DFT results

Crystal & Space group & Method & Absorption cross section per particle volume (C_abs/V) for a small sphere immersed in water, 400 to 700 nm [μm²/μm³] & Absorption cross section per particle volume (C_abs/V) for a small sphere immersed in water, 700 to 1350 nm [μm²/μm³] \\
\hline
Al1 As1 Ni1 Pd4 & P4/mmm, tetragonal & r2SCAN meta-GGA & 17 & 2.6 \\